{"formula": "Pt4Se3S", "sg": "#121", "xc": "DFT (PBEsol)", "shear modulus (Hill average) [GPa]": 24.70, "Young's modulus (Hill average) [GPa]": 69.55, "highest zone-centre vibration of the computed cell [cm⁻¹]": 380.1, "Poisson's ratio (Hill average)": 0.408}